First-principles data

[transition-state theory on ωB97M-V//r2SCAN+rVV10] SiOCH model surface of methylated a-SiO2 (2.8 Si-CH3/nm², 1.4 OH/nm²), bis(ethylcyclopentadienyl)ruthenium adsorbed on a full inhibitor layer of butylphosphonic acid (bound by BuPO3H2 + OH* → PC4H10O3* + H2O; 0.7 per nm²), 1.45 nm² surface unit cell (remark: not checked against measurements; one patch of a glass that a learned potential made; the slab may have a lower form; with estimated vibrations): Ea(molecular desorption, 250 °C) in the Arrhenius rate law = 0.85 eV, log10 of the first-order rate constant for molecular desorption in s⁻¹ at 150 °C = 8.1, log10 of the first-order rate constant for molecular desorption in s⁻¹ at 250 °C = 10.0, log10 of the first-order rate constant for molecular desorption in s⁻¹ at 350 °C = 11.3
[transition-state theory on r2SCAN+rVV10] amorphous Si3N4 with 4.3 NH2 and 4.3 NH per nm², tetrakis(dimethylamido)hafnium adsorbed on a full inhibitor layer of benzotriazole (bound by benzotriazole + NH2* → C6H4N3* + NH3; 3.4 per nm²), less one molecule per cell,, 1.16 nm² cell (remark: not checked against measurements; one patch of a glass that a learned potential made; the slab has a lower form; with estimated vibrations): Ea(molecular desorption, 250 °C) in the Arrhenius rate law = 0.94 eV, log10 of the desorption prefactor of the molecularly adsorbed species in s⁻¹ at 250 °C = 19.1, log10 of the first-order rate constant for molecular desorption in s⁻¹ at 150 °C = 7.9, log10 of the first-order rate constant for molecular desorption in s⁻¹ at 250 °C = 10.1, log10 of the first-order rate constant for molecular desorption in s⁻¹ at 350 °C = 11.5